Calculated properties

## SrHg2InBi (C2/m), +2% biaxial strain in the (010) plane
MACE-MPA-0 (machine-learned potential) results
average volume per atom: 31.0 Å3/atom